- wolfram [Im-3m], ordered La-for-W substitution (1 per 16 W sites), neutral W<sub>15</sub>La supercell, space group Pm-3m, uniaxial tension along [100], transverse stresses relaxed: GGA-PBEsol true tensile stress (at 10.9% tensile strain) 24.3 GPa, true tensile stress (at 12.5% tensile strain) 23.9 GPa, true tensile stress (at 15% tensile strain) 22.9 GPa
- niobium trialuminide [I4/mmm], D022 lattice held at a constant hydrostatic pressure of 4 GPa and strained in tension along [100], other stresses relaxed, stress and strain counted from the state at pressure: r²SCAN true tensile stress (at 1% tensile strain) 2.38 GPa, true tensile stress (at 2.5% tensile strain) 5.88 GPa, true tensile stress (at 5% tensile strain) 11.4 GPa, true tensile stress (at 7.5% tensile strain) 16.5 GPa, true tensile stress (at 10% tensile strain) 21.0 GPa, true tensile stress (at 12.5% tensile strain) 24.6 GPa
- germanium [Fd-3m], ordered O-for-Ge substitution (1 per 16 Ge sites), uncharged Imm2 Ge<sub>15</sub>O, stretched in the [111] direction, transverse and shear stresses relaxed: r²SCAN (remark: the cell distorts with no load, and only one orientation of that was followed) true tensile stress (at 15% tensile strain) 11.1 GPa, true tensile stress (at 17.5% tensile strain) 11.4 GPa, true tensile stress (at 20% tensile strain) 11.3 GPa, true tensile stress (at 22.5% tensile strain) 10.3 GPa
- Ru [P63/mmc], ordered alloy with W on 1 of 16 Ru sites, neutral Ru15W cell of symmetry P-6m2, in tension along [0001], other stresses relaxed: GGA-PBEsol true tensile stress (at 1% tensile strain) 5.91 GPa, true tensile stress (at 2.5% tensile strain) 14.2 GPa, true tensile stress (at 5% tensile strain) 26.5 GPa, true tensile stress (at 7.5% tensile strain) 36.8 GPa, true tensile stress (at 10% tensile strain) 44.8 GPa, true tensile stress (at 11.2% tensile strain) 47.4 GPa
- Cu [Fm-3m], ordered alloy with Cd on 1 of 16 Cu sites, neutral Cu15Cd cell of symmetry Im-3m, in tension along [110], other stresses relaxed: RPBE true tensile stress (at 7.5% tensile strain) 3.63 GPa, true tensile stress (at 8.1% tensile strain) 3.52 GPa, true tensile stress (at 8.8% tensile strain) 3.47 GPa, true tensile stress (at 10% tensile strain) 3.11 GPa
- beryllium [P6<sub>3</sub>/mmc], under uniaxial tension along [2-1-10], all other stress components relaxed: RPBE true tensile stress (at 1% tensile strain) 2.81 GPa, true tensile stress (at 2.5% tensile strain) 6.61 GPa, true tensile stress (at 5% tensile strain) 11.8 GPa, true tensile stress (at 7.5% tensile strain) 15.8 GPa, true tensile stress (at 10% tensile strain) 18.7 GPa, true tensile stress (at 12.5% tensile strain) 20.6 GPa
- titanium(III) nitride [Fm-3m], ordered S-for-N substitution (1 per 8 N sites), neutral Ti8N7S cell of symmetry Fm-3m, in tension along [100], other stresses relaxed: GGA-PBEsol true tensile stress (at 1% tensile strain) 5.16 GPa, true tensile stress (at 2.5% tensile strain) 11.9 GPa, true tensile stress (at 5% tensile strain) 20.7 GPa, true tensile stress (at 7.5% tensile strain) 26.8 GPa, true tensile stress (at 10% tensile strain) 29.7 GPa, true tensile stress (at 12.5% tensile strain) 30.6 GPa
- zirconium(III) nitride [Fm-3m], under uniaxial tension along [210], all other stress components relaxed: RPBE true tensile stress (at 1% tensile strain) 3.50 GPa, true tensile stress (at 2.5% tensile strain) 8.40 GPa, true tensile stress (at 5% tensile strain) 15.5 GPa, true tensile stress (at 7.5% tensile strain) 20.9 GPa, true tensile stress (at 10% tensile strain) 24.7 GPa, true tensile stress (at 12.5% tensile strain) 27.1 GPa
- zinc monoxide [P6<sub>3</sub>mc], B4 structure, uniaxial strain ε<sub>zz</sub> with z ⊥ (0001), ε<sub>xx</sub> = ε<sub>yy</sub> = 0: GGA-PBEsol true tensile stress (at 1.2% tensile strain) 2.58 GPa, true tensile stress (at 3% tensile strain) 6.46 GPa, true tensile stress (at 6% tensile strain) 12.6 GPa, true tensile stress (at 9% tensile strain) 18.1 GPa, true tensile stress (at 12% tensile strain) 22.2 GPa, true tensile stress (at 13.4% tensile strain) 22.9 GPa
- MgAl2O4 [Fd-3m], spinel structure, in tension along [110], other stresses relaxed: RPBE true tensile stress (at 1% tensile strain) 2.45 GPa, true tensile stress (at 2.5% tensile strain) 5.88 GPa, true tensile stress (at 5% tensile strain) 10.9 GPa, true tensile stress (at 7.5% tensile strain) 15.2 GPa, true tensile stress (at 10% tensile strain) 18.5 GPa, true tensile stress (at 12.5% tensile strain) 20.6 GPa
- Ti2N [P42/mnm], anti-rutile-type structure, in tension along [001], other stresses relaxed: r²SCAN true tensile stress (at 1% tensile strain) 4.05 GPa, true tensile stress (at 2.5% tensile strain) 9.66 GPa, true tensile stress (at 5% tensile strain) 17.7 GPa, true tensile stress (at 7.5% tensile strain) 24.1 GPa, true tensile stress (at 10% tensile strain) 28.9 GPa, true tensile stress (at 12.5% tensile strain) 32.7 GPa
- RuSi [Pm-3m], in uniaxial strain normal to (100), lateral lattice held: RPBE (remark: past the first instability in r2SCAN) true tensile stress (at 30% tensile strain) 40.9 GPa, true tensile stress (at 33% tensile strain) 41.7 GPa, true tensile stress (at 36% tensile strain) 42.2 GPa, true tensile stress (at 39% tensile strain) 42.4 GPa, true tensile stress (at 42% tensile strain) 42.4 GPa, true tensile stress (at 45% tensile strain) 42.1 GPa
- Be1 Cu1 [Pm-3m], under uniaxial tension along [110], all other stress components relaxed: r²SCAN true tensile stress (at 1% tensile strain) 2.24 GPa, true tensile stress (at 2.5% tensile strain) 5.34 GPa, true tensile stress (at 5% tensile strain) 10.6 GPa
- molybdenum [Im-3m], ordered Zn-for-Mo substitution (1 per 16 Mo sites), neutral Mo<sub>15</sub>Zn supercell, space group Pm-3m, uniaxial tension along [100], transverse stresses relaxed: RPBE true tensile stress (at 1% tensile strain) 2.95 GPa, true tensile stress (at 2.5% tensile strain) 7.05 GPa, true tensile stress (at 5% tensile strain) 13.0 GPa, true tensile stress (at 7.5% tensile strain) 17.7 GPa, true tensile stress (at 10% tensile strain) 20.9 GPa, true tensile stress (at 11.2% tensile strain) 21.8 GPa
- PtSi [Pnma], MnP-type structure, axes b < a < c, in tension along [100], other stresses relaxed: RPBE (remark: in r2SCAN the structure is unstable, or nearly so, even before it's strained) true tensile stress (at 1% tensile strain) 1.66 GPa, true tensile stress (at 2.5% tensile strain) 3.77 GPa, true tensile stress (at 5% tensile strain) 5.83 GPa, true tensile stress (at 7.5% tensile strain) 7.30 GPa, true tensile stress (at 10% tensile strain) 8.16 GPa, true tensile stress (at 12.5% tensile strain) 8.52 GPa
- nickel trialuminide [Pnma], Fe3C-type structure (c < a < b), uniaxial tension along [100]: GGA-PBEsol true tensile stress (at 1% tensile strain) 1.57 GPa, true tensile stress (at 2.5% tensile strain) 4.04 GPa, true tensile stress (at 5% tensile strain) 7.77 GPa, true tensile stress (at 7.5% tensile strain) 10.6 GPa, true tensile stress (at 10% tensile strain) 12.0 GPa, true tensile stress (at 12.5% tensile strain) 12.1 GPa